Calculations on the •Ga≡N3 defect near the interface of SiO$_{2}$ on polar-face Al$_{0.25}$Ga$_{0.75}$N (0.6 Å into the Al0.25Ga0.75N from interface 1, the metal face, (0001), of Al0.25Ga0.75N against SiO2, total charge 0, reaction: among the atoms of Ga-H + H′2, a step that breaks Ga-H and H-H and forms Ga-O and H-H) with RPBE (remark: one path at one site in one model; the H2 is bound to the site; the products have a lower arrangement; not checked against measurements) yield a reaction energy of 0.45 eV.
With r²SCAN+rVV10, we obtain for an unbroken C-O bond near the SiO$_{2}$-on-4H-SiC(1$\bar{1}$00) interface (0.4 Å into the amorphous SiO2 from interface 1, total charge 0, reaction: C-O + H2O → C-OH + H-O) (remark: one path at one site in one model; may include a change elsewhere in the stack; the reactants have a lower arrangement; the products have a lower arrangement; not checked against measurements) a reaction energy of 0.52 eV.
Calculations on germanium dangling bond with two Ge neighbors and one O neighbor, near the interface between Ge(001) and HfO$_{2}$ (0.4 Å into the Ge from interface 2, the lower (001) face of Ge against HfO2, total charge -1, reaction: Ge-H + H in a bond of the channel → bare Ge + H2) with HISS (remark: one path at one site in one model; the bonds that change differ from those named; may include a change elsewhere in the stack; the reactants have a lower arrangement; the products have a lower arrangement; not checked against measurements) yield a reaction energy of -0.61 eV.
Calculations on a missing O atom near the interface of Al$_{2}$O$_{3}$ with 4H-SiC(0001) (3.4 Å into the amorphous Al2O3 from interface 1, the Si face, (0001), of 4H-SiC against Al2O3, total charge +1, reaction: H in the O vacancy → the vacancy + H on a nearby anion) with r2SCAN (remark: one path at one site in one model; may include a change elsewhere in the stack; the products have a lower arrangement; not checked against measurements) yield a reaction energy of 1.73 eV.
With HSE06, we obtain for a normal Si-O bond near the interface of HfO$_{2}$/SiO$_{2}$ on Si$_{0.75}$Ge$_{0.25}$(001) strained to the lattice constant of Si (1.7 Å into the amorphous SiO2 from interface 1, the upper (001) face of Si0.75Ge0.25 against SiO2, total charge 0, reaction: among the atoms of Si-O + H2, a step that breaks Hf-H and H-H and forms O-H and Si-H) (remark: one path at one site in one model; not checked against measurements) a reaction energy of 1.94 eV.
With HSE06, we obtain for a normal Si-Si bond near the interface between SiO$_{2}$ and Si$_{0.75}$Ge$_{0.25}$(001) strained to the Si lattice constant (1.5 Å into the Si0.75Ge0.25 from interface 1, total charge 0, reaction: Si-Si + H2O → Si-OH + H-Si) (remark: one path at one site in one model; not checked against measurements) a reaction energy of 0.06 eV.
With HISS, we obtain for a normal near-interface Hf-O bond in the o-Hf$_{0.5}$Zr$_{0.5}$O$_{2}$(100) on a-SiO$_{2}$ system (0.2 Å into the orthorhombic Hf0.5Zr0.5O2 from interface 1, total charge 0, reaction: among the atoms of Hf-O + HF, a step that breaks Zr-O, Hf-O, Hf-O, Hf-O, Si-O and F-H and forms Zr-O, Hf-O, Hf-O, Si-F and O-H) (remark: one path at one site in one model; an end point may not be fully relaxed; the path dips below its end; not checked against measurements) a reaction energy of 0.06 eV.
With HISS, we obtain for an O vacancy near the interface of HfO$_{2}$ on SiO$_{2}$ on Si(110) (0.5 Å into the amorphous SiO2 from interface 1, the upper (110) face of Si against SiO2, total charge +1, reaction: among the atoms of Si-H-Si, a step that breaks Si-H and forms Si-Si and O-H) (remark: one path at one site in one model; the products have a lower arrangement; not checked against measurements) a reaction energy of 0.26 eV.
With r2SCAN, we obtain for a Si dangling bond (backed by two Si and one Ge, a centre of the Pb family) near the interface of SiO$_{2}$/Si$_{0.5}$Ge$_{0.5}$(001) strained to Si (0.9 Å into the Si0.5Ge0.5 from interface 1, total charge 0, reaction: Si• + HCl → Si-Cl + H) (remark: one path at one site in one model; the released atom ends up bonded, not free; the products have a lower arrangement; not checked against measurements) a reaction energy of -0.37 eV.
Calculations on an N dangling bond (backed by two Si) near the interface of Si$_{3}$N$_{4}$ on the polar faces of Al$_{0.25}$Ga$_{0.75}$N (2.7 Å into the amorphous Si3N4 from interface 1, the metal face, (0001), of Al0.25Ga0.75N against Si3N4, total charge +1, reaction: among the atoms of N-H + H on an anion, a step that breaks Al-H, N-H and N-H and forms H-H and N-H) with r2SCAN (remark: one path at one site in one model; not checked against measurements) yield a reaction energy of 0.08 eV.
Calculations on an As dangling bond (back-bonded to two Ga and one Al) near the Al$_{2}$O$_{3}$/As-terminated GaAs(001) interface (1.0 Å into the GaAs from interface 2, the lower As-terminated (001) face of GaAs against Al2O3, total charge 0, reaction: As-H + H′2 → As-H′ + HH′) with HSE06 (remark: one path at one site in one model; not checked against measurements) yield a reaction energy of -0.19 eV.
With RPBE, we obtain for the AsGaIn≡As• defect near the interface of Al$_{2}$O$_{3}$ on As-ended In$_{0.5}$Ga$_{0.5}$As(001) (1.4 Å into the In0.5Ga0.5As from interface 2, the lower As-terminated (001) face of In0.5Ga0.5As against Al2O3, total charge 0, reaction: among the atoms of As• + H2S, a step that forms As-S) (remark: one path at one site in one model; the start was held apart, and is no minimum; not checked against measurements) a reaction energy of -0.32 eV.